{"formula": "triclinic Sr3LaTa2Fe2O12", "sg": "P1, no. 1", "case": "FM ordering", "xc": "BEEF-vdW", "magnetization M [μB/atom]": 0.45}
{"formula": "La2Fe2O3S2", "sg": "I4/mmm", "case": "spins alternating (101) planes", "xc": "AM05", "magnetization M [μB/atom]": 0.00}
{"formula": "tetragonal intermetallic Mn3Pd5", "sg": "P4/mmm, no. 123", "case": "alternating spin-up and spin-down (110) planes", "xc": "r²SCAN", "magnetization M [μB/atom]": 0.00}
{"formula": "cubic iron indium nitride (Fe7InN2)", "sg": "Fm-3m, no. 225", "case": "biaxial ε∥ = -0.75%, (001) plane", "xc": "PBEsol", "magnetization M [μB/atom]": 1.16}
{"formula": "fluorite NpO2", "xc": "HSEsol", "magnetization M [μB/atom]": 1.00}
{"formula": "hexagonal intermetallic Co3Ni", "sg": "P-6m2, no. 187", "case": "P = 4 GPa", "xc": "WC", "magnetization M [μB/atom]": 1.35}
{"formula": "tetragonal magnesium manganese nickel nitride (MgMnNi2N)", "sg": "P4/mmm, no. 123", "xc": "LDA+SOC", "magnetization M [μB/atom]": 0.21}
{"formula": "Co2CrS4", "sg": "I-42m", "xc": "r²SCAN+rVV10", "remark": "doubtful", "magnetization M [μB/atom]": 0.51}
{"formula": "tetragonal calcium yttrium iron oxide (CaYFe2O5)", "sg": "P4/mmm, no. 123", "xc": "HSE12s", "magnetization M [μB/atom]": 1.00}
{"formula": "hexagonal manganese nickel arsenide (Mn6NiAs2)", "sg": "P-62m, no. 189", "xc": "r²SCAN", "magnetization M [μB/atom]": 2.25}
{"formula": "tetragonal AgLiMnAsTe4", "sg": "I-4, no. 82", "xc": "PBEsol", "magnetization M [μB/atom]": 0.50}
{"formula": "α-Fe2O3", "sg": "R-3c, no. 167", "case": "+2.25% shear deformation between [11-20] and [0001]", "observed": "unstrained Fe2O3 (α (hematite), R-3c): saturation moment per atom 0.002 μB (in a saturating field, along perpendicular to [111], weak ferromagnetic moment of canted antiferromagnet)", "xc": "HSE06", "magnetization M [μB/atom]": 2.00}
{"formula": "cubic intermetallic CrPt6Cu", "sg": "Fm-3m, no. 225", "case": "P = 6 GPa", "xc": "LDA", "magnetization M [μB/atom]": 0.24}
{"formula": "KFeHf2O6", "sg": "Amm2", "xc": "WC", "remark": "not the ground state", "magnetization M [μB/atom]": 0.50}
{"formula": "Li2CoCrO4", "sg": "C2/m", "case": "+1.5% uniaxial strain along [001]", "xc": "PBEsol", "magnetization M [μB/atom]": 0.00}
{"formula": "hexagonal barium molybdenum selenide (BaMoSe3)", "sg": "P6_3/mmc, no. 194", "xc": "r²SCAN", "magnetization M [μB/atom]": 0.30}
{"formula": "rhombohedral CaFeSb2O6", "sg": "R3, no. 146", "xc": "PBEsol", "magnetization M [μB/atom]": 0.40}
{"formula": "Y3MnAl3SiGe", "sg": "P-6", "case": "spins alternating (10-11) planes", "xc": "HISS", "magnetization M [μB/atom]": 0.00}
{"formula": "K2MoOCl5", "sg": "I4mm", "xc": "HSE06", "magnetization M [μB/atom]": 0.11}
{"formula": "tetragonal intermetallic NbAu6Ni", "sg": "P4/mmm, no. 123", "xc": "vdW-DF2", "remark": "doubtful: a missing or small moment may come from starting with too little spin, or none", "magnetization M [μB/atom]": 0.00}
{"formula": "orthorhombic zinc nickel oxide (ZnNiO2)", "sg": "Pmmm, no. 47", "xc": "MN15", "magnetization M [μB/atom]": 0.00}
{"formula": "tetragonal vanadium cobalt nickel silicide (V2CoNiSi2)", "sg": "P-4m2, no. 115", "case": "biaxial ε∥ = +1%, (001) plane", "xc": "WC", "remark": "doubtful", "magnetization M [μB/atom]": 0.06}
{"formula": "SrMnCl4", "sg": "P2/m", "xc": "rev-vdW-DF2", "magnetization M [μB/atom]": 0.83}
{"formula": "monoclinic copper fluoride (CuF3)", "sg": "C2/m, no. 12", "case": "+3% shear deformation between [010] and [001]", "xc": "LDA", "remark": "doubtful: a missing or small moment may come from starting with too little spin, or none", "magnetization M [μB/atom]": 0.00}
{"formula": "monoclinic intermetallic CoNi2Cu3Al6", "sg": "Pm, no. 6", "xc": "r²SCAN", "magnetization M [μB/atom]": 0.06}
{"formula": "Co2PtCu4", "sg": "Imm2", "case": "on the lattice of Co2PtNi4", "xc": "HSE06", "magnetization M [μB/atom]": 0.66}
{"formula": "NiCo3Ag3Cu", "sg": "P-4m2", "xc": "LDA", "magnetization M [μB/atom]": 0.66}
{"formula": "orthorhombic silver iron tin sulfide (Ag2FeSnS4)", "sg": "Fmm2, no. 42", "case": "biaxial ε∥ = -2%, (001) plane", "xc": "HSEsol", "magnetization M [μB/atom]": 0.00}
{"formula": "hexagonal intermetallic Ti3Co13", "sg": "P-6m2, no. 187", "case": "P = 8 GPa", "xc": "r²SCAN", "remark": "doubtful", "magnetization M [μB/atom]": 1.02}
{"formula": "tetragonal uranium silver silicide (UAg2Si2)", "sg": "I4/mmm, no. 139", "xc": "PBEsol", "magnetization M [μB/atom]": 0.52}
{"formula": "VPSe", "sg": "Immm", "xc": "HSE06", "magnetization M [μB/atom]": 0.30}
{"formula": "cubic intermetallic NiRhPdGa", "sg": "F-43m, no. 216", "xc": "PBEsol", "magnetization M [μB/atom]": 0.20}